Simulation summary

TPSSh predicts that BaPbMgF$_{6}$ (space group No. 63) (remark: doubtful: it includes the strain energy of another functional's geometry) has a formation energy referenced to the I4/mmm phases of Ba$_{2}$MgF$_{6}$ and Pb$_{2}$MgF$_{6}$ of -18.05 meV atom⁻¹.